According to RPBE, N diffusion along the coincidence interface of Cu(111) with N-terminated WC-type TaN(0001) (matched at 4:3 surface cells, rotated by 30°, TaN strained by -0.6% and -0.6%) (remark: the same calculation in r2SCAN missed its lab check; an idealized interface) has an E_m(N_i) along [-101] of 0.91 eV and an E_m(N_i) along [1-21] of 0.91 eV.